DFT results

According to DD-r2SCAN, a defect pair of a Ga vacancy and a Mg-on-Ga substitution in wurtzite GaN (space group P63mc) (spin state with total moment 3 μB for defect charge -1 and 2 μB for defect charge -2) (remark: the spin is unsure; the pair isn't bound at some charges; such values missed their lab check) has a vertical emission energy if radiative (electron capture at charge -1) of 1.12 eV, a vertical photoionization energy (electron release from charge -2) of 2.25 eV, a vertical emission energy if radiative (hole capture at charge -2) of 1.44 eV and a vertical photoionization energy (hole release from charge -1) of 2.57 eV.
According to r2SCAN meta-GGA, Si on Ga's site next to Zn on Ga's site in InGaZnO4 (space group P2/m) (with its cations ordered, net spin 1 μB at charge +1 and 0 μB at charge 0) (remark: one charge would lose its carrier to a band; such energies were too low in their lab check) has a vertical emission energy if radiative (electron capture at charge +1) of 1.47 eV and a vertical photoionization energy (hole release from charge +1) of 0.32 eV.
At the DD-r2SCAN level, N on O's site next to a vacancy of O in monoclinic HfO2 (space group P21/c) (on the O site with 3 Hf neighbours at a mean 2.08 Å and the O site with 3 Hf neighbours at a mean 2.08 Å, net spin 1 μB at charge +2 and 0 μB at charge +1, in a metastable form at charge +1) (remark: one charge is never the lowest (negative U); such values missed their lab check) shows a vertical emission energy if radiative (electron capture at charge +2) of 2.92 eV and a vertical photoionization energy (electron release from charge +1) of 5.42 eV.
According to HSE06 hybrid DFT, a Mg-on-Al substitution in theta-Al2O3 (6-coordinate Al site, mean Al–O bond length 1.93 Å, spin-only moments 2 μB (charge +1) and 1 μB (charge 0)) (remark: such energies were too low in their lab check) has a vertical emission energy if radiative (electron capture at charge +1) of 5.20 eV and a vertical photoionization energy (hole release from charge +1) of 1.38 eV.
At the HSE06 hybrid DFT level, a Ni-on-Ti substitution in rutile TiO2 (space group P42/mnm) (spin state with total moment 1 μB for defect charge -1 and 2 μB for defect charge -2) (remark: depends on the cell's size; such energies were too low in their lab check) shows a vertical emission energy if radiative (electron capture at charge -1) of 1.39 eV.
According to HSE06 hybrid DFT, Bi on Si's site next to interstitial Si in diamond cubic Si (space group Fd-3m) (net spin 1 μB at charge +2 and 0 μB at charge +1, in a metastable form at charge +2) (remark: one charge is never the lowest (negative U); the pair isn't bound at some charges; such energies were too low in their lab check) has a vertical emission energy if radiative (electron capture at charge +2) of 0.55 eV and a vertical photoionization energy (hole release from charge +2) of 0.59 eV.
According to HISS, a defect pair of the Cu interstitial and a C-on-O substitution in alpha-quartz SiO2 (space group P3221) (spin-polarized, total moment 1 μB at charge state 0 and 0 μB at charge state -1, not the lowest-energy structure but a metastable one at charge state -1) (remark: such values missed their lab check) has a vertical emission energy if radiative (electron capture at charge 0) of 1.53 eV, a vertical photoionization energy (electron release from charge -1) of 3.66 eV, a vertical emission energy if radiative (hole capture at charge -1) of 5.32 eV and a vertical photoionization energy (hole release from charge 0) of 7.45 eV.
At the DD-r2SCAN level, a Pt-on-Zr substitution in monoclinic ZrO2 (space group P21/c) (spin-polarized, total moment 1 μB at charge state -1 and 0 μB at charge state -2, not the lowest-energy structure but a metastable one at charge state -1) (remark: one charge is never the lowest (negative U); the host also self-traps holes; such values missed their lab check) shows a vertical emission energy if radiative (hole capture at charge -2) of 1.63 eV and a vertical photoionization energy (hole release from charge -1) of 3.76 eV.
According to HSE06 hybrid DFT, a defect pair of an O vacancy and a N-on-O substitution in monoclinic Ga2O3 (O sites: CN = 4 to Ga, d_avg = 2.01 Å, and CN = 4 to Ga, d_avg = 2.01 Å, M = 1 μB (q = +2), 0 μB (q = +1), metastable at q = +2) (remark: such energies were too low in their lab check) has a vertical emission energy if radiative (electron capture at charge +2) of 1.58 eV.
According to HSE06 hybrid DFT, a defect pair of an In vacancy and a N-on-O substitution in bixbyite In2O3 (In site type: 6 × O at mean 2.19 Å, spin polarization 1 μB at q = +1 and 2 μB at q = 0, metastable minimum used for q = +1) (remark: one charge is never the lowest (negative U); the host also self-traps holes; such energies were too low in their lab check) has a vertical emission energy if radiative (hole capture at charge 0) of 0.47 eV.
At the r2SCAN meta-GGA level, a Co-on-Al substitution in 2H-AlN (spin state with total moment 5 μB for defect charge +1 and 4 μB for defect charge 0) (remark: such energies were too low in their lab check) shows a vertical emission energy if radiative (electron capture at charge +1) of 3.84 eV, a vertical photoionization energy (electron release from charge 0) of 4.84 eV, a vertical emission energy if radiative (hole capture at charge 0) of 0.07 eV and a vertical photoionization energy (hole release from charge +1) of 1.06 eV.
At the HSE06 hybrid DFT level, a Ga-on-P antisite defect in zinc-blende GaP (spin state with total moment 1 μB for defect charge -1 and 0 μB for defect charge -2) (remark: such energies were too low in their lab check) shows a vertical emission energy if radiative (electron capture at charge -1) of 0.74 eV, a vertical photoionization energy (electron release from charge -2) of 1.30 eV, a vertical emission energy if radiative (hole capture at charge -2) of 0.96 eV and a vertical photoionization energy (hole release from charge -1) of 1.52 eV.
According to DD-r2SCAN, an O vacancy in MgO (space group Fm-3m) (spin state with total moment 1 μB for defect charge +1 and 0 μB for defect charge 0) (remark: such values missed their lab check) has a vertical emission energy if radiative (electron capture at charge +1) of 2.35 eV, a vertical photoionization energy (electron release from charge 0) of 4.88 eV, a vertical emission energy if radiative (hole capture at charge 0) of 3.74 eV and a vertical photoionization energy (hole release from charge +1) of 6.27 eV.